Formula; Space group; Case; Functional; Remark; Result
monoclinic O₂Zr; -; aluminum at the zirconium position (AlZr), charge +1, spin 1, about C1 symmetry, nucleus: O with 3 Zr at 2.03 to 2.21 Å, 2.73 Å from the atom with the most spin; HSE06; a lower, rearranged state exists; "¹⁷O hyperfine coupling (Axx + Ayy + Azz)/3 -5.18 MHz; ¹⁷O axial hyperfine parameter b with A∥ = a + 2b -4.09 MHz; ¹⁷O NQCC -1.20 MHz; asymmetry parameter η 0.85; net spin within the atom's Voronoi cell 0.048 electrons; site-projected net spin of s character (PAW sphere) 0.002 electrons"
interstitial oxygen at the (310)[001] Σ5 symmetric tilt grain boundary of fluorite NiSi₂; -; solute concentration at the boundary of 1 atom/0.92 nm²; RPBE; not checked against measurements; E_seg,min (bulk interstitial reference in NiSi₂, negative = bound) -1.55 eV
a-In–Ga–Zn–O with cation ratio In:Ga:Zn = 1:4:1; -; "O atom (bonded to 2 Ga and 1 Zn; 3.30 Å from the defect) at an O vacancy holding one H (charge +1; as H on metal; the missing O was bonded to 3 Ga; nearest metals Ga at 1.8 Å, Ga at 2.0 Å, Ga at 2.2 Å, Ga at 3.1 Å and Zn at 3.1 Å)"; r²SCAN; "not checked against measurements; a learned potential made the glass; without the cell's charged background, about 0.2 eV higher per unit of positive charge; with the core hole its sign may differ"; "initial-state ΔBE(O 1s) vs. the O mean in the defect-free film 0.04 eV; initial-state O 1s core-level binding energy shift relative to the same atom in the defect-free structure 0.09 eV"
vacuum-separated Hf₀.₅Zr₀.₅O₂ (011) slab containing 8 cation planes and constructed from the non-centrosymmetric orthorhombic structure (space group Pca2_1); -; polar c axis, layer-by-layer Hf/Zr ordering, 3 adsorbed HCl per face per 37 Å² surface unit cell; r2SCAN+rVV10; "not checked against measurements; includes the effect of the field from its faces' net charge; it may have no barrier to the lower form; rough, as the bare film leaves this phase; only metastable"; [E(slab + n HCl) − E(bare slab) − n E(HCl)]/n -1.223 eV
rutile TiO₂/GeO₂ (001) superlattice; -; 3 and 3 cation planes in turn, stress-free, space group Amm2, the ideal rutile cell's axes a ≤ b, single domain at 0 K and fixed strain; PBEsol; "the same calculation in r2SCAN+rVV10 missed its lab check; the cell is polar, so this may be a frozen ferroelectric's response; undoped rutile TiO2 comes out much too soft"; "smallest principal component of the static permittivity tensor 26.8; intermediate principal static relative permittivity 36.2; ε_static (largest eigenvalue) 57.9"
pair of neutral Cu and Ir atoms in vacuum; -; in the lowest electronic state located; scalar-relativistic r2SCAN; -; "E_HOMO at R = 1.4 Å -4.53 eV; E_HOMO at R = 1.5 Å -4.57 eV; E_HOMO at R = 1.6 Å -4.44 eV; E_HOMO at R = 1.8 Å -4.44 eV; E_HOMO at R = 2 Å -4.48 eV; E_HOMO at R = 2.2 Å -4.51 eV"
gas-phase ion-pair formation e⁻ + BCl2(OMe) → BCl(OMe)⁺ + Cl⁻ + e⁻; -; -; r2SCAN-D4//ωB97X-D3(BJ); not checked against measurements; thermodynamic energy threshold E_thr at 0 K 8.19 eV
the gas-phase ion-pair formation e⁻ + TiClBr3 → TiBr3⁺ + Cl⁻ + e⁻; -; -; CCSD(T)//ωB97X-D3(BJ); "not checked against measurements; some of this molecule's thresholds have a large triples correction"; thermodynamic energy threshold E_thr at 0 K 8.99 eV
amorphous InGaZnO4 of low density (5.53 g/cm³); -; O atom (neighbours In at 2.06 Å (which has 5 O), In at 2.10 Å (5 O), In at 2.12 Å (5 O), Zn at 2.23 Å (5 O)), defect-free, quenched sample 4, 1 eV broadening, energy scale calibrated to ZnO's measured peak; r2SCAN with half a core hole; "such values missed their lab check; a learned potential made the glass"; "O K-edge XANES onset energy at σ = 0.25 Mb 531.69 eV; centroid energy of the O K-edge absorption spectrum between 528 and 548 eV 538.60 eV; X-ray absorption peak energy Ep (O K edge, 1st of 4 peaks) 534.2 eV; photon energy of O K-edge absorption peak 2 of 4 536.3 eV; oxygen K-edge NEXAFS peak position (3rd peak out of 4) 539.8 eV; O K-edge XAS peak position (4th of 4 peaks) 542.0 eV"
orthorhombic Hf0.5Zr0.5O2(100) on amorphous SiO2; -; "Si atom (bonded to 4 O at 1.58 to 1.67 Å; 1.5 Å from the defect's centre; 0.4 Å into the amorphous SiO2 from the interface) at an O vacancy (charge +2; 0.3 Å into the orthorhombic Hf0.5Zr0.5O2 from the interface) in a stack"; HSE06 ΔSCF; "atoms' shifts narrowly missed their lab check; one small model of the interface; the alloy is an ordered stand-in; includes a wider rearrangement of the stack; atoms move off their sites; the defect has rebonded away from its first site; the frozen core made Si's shifts 12% too large in test molecules"; Si 2p chemical shift relative to the same atom in the absence of the defect 0.71 eV
CuAl2; I4/mcm; jump of one host Al atom into a neighboring Al vacancy, 3.07 Å jump with fractional vector -0.32, 0, -0.5; RPBE; not checked against measurements; forward hop barrier 0.95 eV
hydroxylated monoclinic HfO2(-111), with 2.3 terminal OH and 2.3 bridging OH per nm²; -; "surface Hf atom (bonded to 7 O; 1.6 Å below the adsorbate-free surface's top heavy atom) beside reacted SiMe3Cl (split into C3H9Si (on O) and Cl (on Hf)), coverage 0.76 per nm²"; r2SCAN ΔSCF on r2SCAN+rVV10 geometries; "its lab check passed, but had no case like this; other products may be lower; less sure for a transition metal in a compound"; "Hf 4f7/2 BE shift from the substrate signal 0.22 eV; initial-state Hf 4f7/2 chemical shift referenced to the substrate signal 0.10 eV; final-state contribution to the Hf 4f7/2 core-level shift relative to the substrate peak 0.12 eV"
gas-phase reaction CHF3 → CF2 + HF; -; -; PBE0-D3(BJ); not checked against measurements; "reaction enthalpy at 298 K 251.6 kJ/mol; entropy change of the reaction at 298 K and 1 bar 155 J/(mol K)"
bixbyite In₂O₃; -; interstitial gold (Auᵢ) diffusion, path: the lowest for long-range travel, charge +1; r²SCAN; not checked against measurements; "lowest eigenvalue of the saddle-point elastic dipole tensor relative to the orientation-averaged ground state (positive for lattice expansion) -2.1 eV; intermediate principal component of the activation elastic dipole, saddle point minus orientation-averaged ground state (positive if it expands the crystal) 5.1 eV; largest principal value of the saddle-point elastic dipole tensor relative to the orientationally averaged ground-state dipole tensor (positive for lattice expansion) 11.1 eV"
perovskite BaTiO3 with 6 Sn for Ti in 8 formula units; -; one quasi-random cell, stress-free, space group P4mm; r2SCAN+rVV10; not checked against measurements; "oxygen character of the valence-band-edge states 0.99; tin character of the conduction-band-edge states 0.52; oxygen character of the conduction-band-edge states 0.37; titanium character of the conduction-band-edge states 0.11"
tetragonal (P42/nmc) ZrO2 with Lu on 3.12% of the cation sites and Nb on 3.12% of the cation sites; -; stress-free, one quasi-random Zr30LuNbO64 cell; HSE06; not checked against measurements; "shortest lattice parameter of the pseudocubic cell 5.076 Å; pseudocubic lattice parameter bpc, with apc ≤ bpc ≤ cpc 5.080 Å; longest pseudocubic axis 5.206 Å"
CH₃O(ads) on CO-precovered Rh(111) with a CO areal density of 6.0 × 10^14 cm⁻²; -; in-plane cell area 1.01 nm²; rev-vdW-DF2; -; "sum of net atomic Bader charges over the adsorbate -0.30 e; work function shift upon adsorption -0.52 eV; harmonic ν_max of the adsorbate 3039 cm^-1"
amorphous Ga-Zn-O with Ga:Zn = 2:1; -; "Ga atom (bonded to 5 O; 3.55 Å from the defect) at an O vacancy (charge 0; the missing O was bonded to 1 Ga and 2 Zn; nearest metals Zn at 1.3 Å, Ga at 1.8 Å, Zn at 2.8 Å, Ga at 3.0 Å and Zn at 3.1 Å)"; LAK on r2SCAN geometries; "such values missed their lab check; a learned potential made the glass; includes a lasting rearrangement of the glass; the sign means little, as η is near 1"; gallium-71 quadrupolar coupling C_Q -15.6 MHz
a-In–Ga–Zn–O with cation ratio In:Ga:Zn = 1:1:2; -; O atom (bonded to 3 In and 1 Zn at 2.12 to 2.21 Å), quenched structure 6, no defects; HSE06 on r2SCAN geometries; "such values missed their lab check; a learned potential made the glass"; ¹⁷O quadrupole coupling C_Q (eQV_zz/h) 2.82 MHz
transition state of the gas-phase ligand exchange Si(CH3)3(N(CH3)2) + Zn(C2H5)2 → Si(CH2CH3)(CH3)2(N(CH3)2) + Zn(C2H5)(CH3); -; reaction path with 2S+1 = 1; ωB97X-D3(BJ); -; "length of the developing zinc–carbon bond 2.45 Å; Mayer bond order of the incipient Zn···C bond 0.21"
gaseous InMe(vinyl)⁺; -; singlet, cation of: methyl(vinyl)indium; ωB97X-D3(BJ); -; "minimum center–ligand bond length r(In–C) 2.062 Å; longest In(center)–C(ligand) distance 2.081 Å; C–In–C valence angle 179 degrees"
a-In–Ga–Zn–O with cation ratio In:Ga:Zn = 4:2:3; -; "Zn atom (neighbours O at 1.96, 1.96 and 1.98 Å; H at 1.65 Å; nearest metal Ga at 3.03 Å; 1.65 Å from the defect) at an O vacancy holding one H (charge -1; as H on metal; the missing O was bonded to 1 In, 1 Ga and 1 Zn; nearest metals Ga at 1.4 Å, In at 1.8 Å, Zn at 2.2 Å, In at 3.2 Å and Zn at 3.3 Å)"; r²SCAN; "such values missed their lab check; a learned potential made the glass; it may ionize in a larger cell; metals trap two of the electrons, and in HSE06 such forms are almost never as stable as charge +1"; "⁶⁷Zn quadrupolar coupling constant C_Q 17.0 MHz; electric field gradient asymmetry parameter 0.53"
3C-SiC; F-43m; interstitial Ta, charge +3, no free-carrier scattering, 1e20 defects/cm³; r2SCAN + T-matrix and Boltzmann transport; "this method missed its lab check on dopants that give free carriers; the defect's scattering is probably a little low; may not be converged in the phonon mesh"; κL (300 K, massless defect, IFC perturbation only) 189 W/m·K
zinc-blende GeSi; #216; nitrogen at the germanium position (NGe), ordered approximant, charge state q = -1, with N off-centering; r²SCAN; its structure depends on the supercell's size; N displacement from the ideal lattice site 0.83 Å
aqueous conversion of [Cu(C2H4NO2)(OH)(H2O)2] (square pyramidal, doublet, ligand bound by 1 amine N and 1 carboxyl O) to [Cu(C2H4NO2)(OH)(H2O)] (square planar, doublet, ligand bound by 1 amine N and 1 carboxyl O); -; "balanced by liquid water; ligand, in any protonation state: glycinate"; PBE0-D3(BJ)/SMD//B3LYP-D4 with no outer waters; not checked against measurements; standard Gibbs energy change (ΔG°, 25 °C) -3.6 kJ/mol
gaseous HfF4(PMe3)⁻; -; doublet, anion of: tetrafluoro(trimethylphosphine)hafnium; ωB97X-D3(BJ); the ion is at best metastable; "Hirshfeld atomic charge of Hf 0.41 e; Hirshfeld charge q(F) per atom -0.35 e; Hirshfeld charge on the trimethylphosphine ligand 0.00 e; Hirshfeld spin population on the Hf atom 0.63; minimum stockholder (Hirshfeld) spin population at an individual F atom 0.01; maximum Hirshfeld spin population on a single F atom 0.04"
bare TiN(100) following oxygen adsorption, 22.4 × 10¹⁴ cm⁻² O added; -; surface area of 0.71 nm² per cell; RPBE//r2SCAN+rVV10; "a rebuilt layer, which a real surface needn't reach; the slab may be too thin"; "φ 4.74 eV; change in work function from the unmodified surface 2.11 eV"
gaseous BMe2(NSi2H6); -; name: (disilylamino)dimethylborane; ωB97M-V without VV10//ωB97X-D3(BJ); not checked against measurements; static electronic polarizability (αxx + αyy + αzz)/3 14.7 Å3
dipolar dissociation (DD) channel e⁻ + CoI₃ → I⁻ + [CoI₂]⁺ + e⁻ (gas phase); -; -; B2GP-PLYP-D3(BJ)//ωB97X-D3(BJ); "not checked against measurements; a ground state's spin is unsure"; thermodynamic energy threshold E_thr at 0 K 7.14 eV
unmodified WO₃(001) in the monoclinic phase; -; ordered monolayer of the amine C6H7N (R-NH2 → RNH2*, R = phenyl), molecular coverage 3.69 nm⁻², 2 per periodic cell; rev-vdW-DF2; this kind of calculation missed its lab check; d_SAM (top uncoated-surface atom to top adsorbate atom, excl. H) 3.2 Å
amorphous In-Ga oxide (In:Ga = 1:5); -; "H atom (neighbours Ga at 1.66 Å (which has 4 O), Ga at 1.77 Å (4 O); nearest O at 2.62 and 2.66 Å) at an O vacancy holding one H (charge 0; as H on metal; the missing O was bonded to 3 Ga; nearest metals Ga at 1.8 Å, Ga at 1.8 Å, Ga at 2.4 Å, Ga at 3.4 Å and Ga at 3.5 Å)"; r²SCAN; "a learned potential made the glass; this form is never the stable one in HSE06"; spin-up minus spin-down s-electron count in the atomic PAW sphere 0.002 electrons
clean NiAl(110) slab; -; "C atom (bonded to 3 H and Al; one of 2 alike) of intact adsorbed AlMe2(OiPr), adsorbate coverage of 1.08 per nm²"; RPBE ΔSCF on r2SCAN+rVV10 geometries; not checked against measurements; C 1s core-electron binding energy shift (ΔCEBE) from C bonded to 3 H and Al in an isolated AlMe2(OiPr) molecule, with the adsorbate-free slab's work function added -2.02 eV